First-principles data

Task: estimate the ωB97M-V//ωB97X-D3(BJ) result for the gas-phase silylation Ni(CH2CHCH2)2 + Si2H6 → Ni(CH2CHCH2)(SiH3) + SiH3CH2CHCH2.
Answer: ratio of the Eckart tunneling-corrected to the uncorrected rate constant for the highest TS at 100 °C 1, ratio of the Eckart tunneling-corrected to the uncorrected rate constant for the highest TS at 200 °C 1, ratio of the Eckart tunneling-corrected to the uncorrected rate constant for the highest TS at 300 °C 1 and ratio of the Eckart tunneling-corrected to the uncorrected rate constant for the highest TS at 400 °C 1

Q: What does HISS give for H interstitial in amorphous In-Zn-O (In:Zn = 5:1) (mean over samples) (remark: a learned potential made the glass; the activation energy is too high, to judge by measurements)?
A: The percolation barrier for migration, referenced to the deepest site, charge +1 is 1.40 eV.

Q: What does BEEF-vdW + harmonic transition-state theory on rescaled rev-vdW-DF2 geometries and vibrations give for C in-diffusion at Al/Ni-terminated NiAl(110) (C areal density 1.4 nm⁻², initial state: most stable surface site, final state: most stable subsurface site no deeper than 2.15 Å) (remark: not checked against measurements)?
A: The log₁₀(k/s⁻¹) at 200 °C is 2.9, the log₁₀(k/s⁻¹) at 300 °C is 4.7 and the log₁₀(k/s⁻¹) at 400 °C is 5.9.

Q: What does PBEsol + Boltzmann transport give for Cl adatom on MnP-type PtSi(010), one per surface cell (surface cell area 134 Å²) (remark: the same calculation in r2SCAN missed its lab check on pure metals)?
A: The diffuse scattering fraction 1 - p (0 for specular scattering) is 0.530, the surface-scattering contribution to the resistivity–thickness product per surface, thick-film limit, averaged over current directions is 15.85 μΩ cm nm, the resistivity increase due to surface scattering times film thickness, per surface, for thick films carrying current along [100] is 17.36 μΩ cm nm, the resistivity increase due to surface scattering times film thickness, per surface, for thick films carrying current along [001] is 14.42 μΩ cm nm, the non-specular (diffuse) scattering cross section per defect is 31.7 Å² and the resistivity-thickness product increment from surface defects, per unit areal density (1 nm⁻²), referenced to the clean surface is 9.48 μΩ cm nm.

Q: What does PBE0-D3(BJ)/SMD//B3LYP-D4 give for the aqueous oxidation of the Si-Si bond of SiH2(OH)-Si(GeH3)3 (a cluster model of SiGe) by HO2⁻ (1 M etchant, +3 explicit H2O, multi-step oxidation) (remark: this method missed its lab check)?
A: The largest free energy barrier at 25 °C measured from the reactants or any preceding minimum is 37.5 kJ mol⁻¹ and the lg(k/s⁻¹) per bond from Eyring theory at 25 °C and c(etchant) = 1 mol/L is 6.2.

Task: estimate the r²SCAN result for the V_Hf defect in zircon-type HfSiO4 (net spin moment: 1 μB for charge -1, 0 μB for charge -2) (remark: one charge is never the lowest (negative U); from an extrapolated curve; such barriers missed their lab check, and real ones can be far lower).
Answer: classical hole capture barrier at charge -2 from the configuration coordinate diagram 0.03 eV and Marcus barrier for valence-band hole capture by the -2 charge state 0.00 eV

Task: estimate the r²SCAN result for Cu solute in TiC (space group No. 225) (rich conditions defined by equilibrium with the elemental solids or by vacancy formation energies falling to zero, other intermetallic or compound phases disregarded) (remark: this method missed its lab check; this route is in doubt).
Answer: equilibrium activation energy for diffusion by the Ti vacancy mechanism, relative to its most stable site (Ti-rich limit) 10.04 eV and equilibrium activation energy for diffusion by the Ti vacancy mechanism, relative to its most stable site (C-rich limit) 7.65 eV

Q: What does r²SCAN give for Mg at the Σ5 (001) twist grain boundary in bcc Mo (one impurity atom per 0.99 nm²) (remark: only its sign was checked against measurements)?
A: The Δ(2γ_int) per solute atom in the Rice-Wang model, solute in the as-cleaved position (negative = embrittling) is -1.33 eV and the ΔW_sep (solute at its as-cleaved surface site) is -0.21 J m⁻².

Task: estimate the harmonic transition-state theory on optB88-vdW//rev-vdW-DF2 result for the reaction CH3CCHCCH2* → CH3CCHCCH* + H* on Si-terminated NiSi2(111) (remark: the same calculation in rev-vdW-DF2 missed its lab check on barriers).
Answer: base-10 logarithm of the forward reaction rate constant in s⁻¹ at 200 °C 0.4, base-10 logarithm of the forward reaction rate constant in s⁻¹ at 300 °C 2.7, base-10 logarithm of the forward reaction rate constant in s⁻¹ at 400 °C 4.3 and log10 of the reverse rate coefficient in s⁻¹ per surface site at 300 °C, for unit coverages of the reacting species 6.7

Q: What does rev-vdW-DF2 give for Ti8C5 (space group R-3m) (remark: not checked against measurements)?
A: The enthalpy of formation is -0.8 eV atom⁻¹.

Task: estimate the ωB97M(2)//PBE0-D3(BJ) result for the gas-phase reaction Bi(OiPr)3 + H2O → Bi(OH)(OiPr)2 + iPrOH (remark: not checked against measurements; the barrier from the reactants' complex may be much higher).
Answer: ΔH^‡ at 298 K for one step, referenced to isolated reactants 20.3 kJ mol⁻¹

Task: estimate the transition-state theory on rev-vdW-DF2//r2SCAN+rVV10 result for chlorotrimethylsilane adsorbed on a-HfO2 (6.7 OH/nm²) (1.19 nm² slab cell, gas phase at 10 Pa) (remark: not checked against measurements; one patch of a glass that a learned potential made).
Answer: log10(θ) at adsorption-desorption equilibrium for the intact molecule, 250 °C, reactions ignored -6.1

Task: estimate the LAK on r2SCAN geometries result for an O atom (bonded to 1 In, 1 Ga and 1 Zn; 2.84 Å from the defect) at interstitial H (charge +1; as a hydroxyl; nearest metals Zn at 2.4 Å, Zn at 2.5 Å, In at 2.6 Å, Zn at 2.7 Å and Zn at 3.0 Å) in amorphous In-Ga-Zn oxide (In:Ga:Zn = 1:3:2) (remark: such values missed their lab check; a learned potential made the glass; the sign means little, as η is near 1).
Answer: nuclear quadrupole coupling constant C_Q of ¹⁷O 4.36 MHz

Task: estimate the ωB97X-D3(BJ) result for gaseous SnMeBr3⁻ (doublet, anion of: tribromo(methyl)tin).
Answer: maximum Br-Sn-C angle 96 deg

Q: What does harmonic transition-state theory on r2SCAN+rVV10//rev-vdW-DF2 give for the step in which adsorbed CH3C(CH)O and adsorbed O react to give adsorbed CH3C(C)O and adsorbed OH on Rh(111) (remark: the same calculation in rev-vdW-DF2 missed its lab check on barriers; the slab's lower magnetic state isn't used)?
A: The log10 of the forward rate coefficient in s⁻¹ per surface site at 200 °C, for unit coverages of the reactants is -1.7, the log10 of the forward rate coefficient in s⁻¹ per surface site at 300 °C, for unit coverages of the reactants is 0.9, the log10 of the forward rate coefficient in s⁻¹ per surface site at 400 °C, for unit coverages of the reactants is 2.7 and the log10 of the reverse rate coefficient in s⁻¹ per surface site at 300 °C, for unit coverages of the reacting species is 2.3.

Task: estimate the detailed balance with unit sticking on optB88-vdW//rev-vdW-DF2 result for Cu(111)-adsorbed Si(CH3)3(OC(CH3)(CHC(CH3)(O))) (remark: the same calculation in rev-vdW-DF2 missed its lab check on binding energies).
Answer: log₁₀ of the desorption rate coefficient in s⁻¹ at 200 °C 6.1, log₁₀ of the desorption rate coefficient in s⁻¹ at 300 °C 8.3 and log₁₀ of the desorption rate coefficient in s⁻¹ at 400 °C 9.8